First-principles data

YSc₃O₆ [R3, no. 146] (+2.4% axial strain in the [0001] direction) was studied in GGA-PBEsol, where its lattice constant a equals 5.460 Å, its lattice parameter c equals 14.79 Å, its mass density equals 4.170 g cm⁻³, its average nearest-neighbour interatomic distance equals 2.101 Å, its minimum distance from Y to its nearest neighbors equals 2.180 Å and its longest Y bond length in the first coordination shell equals 2.409 Å.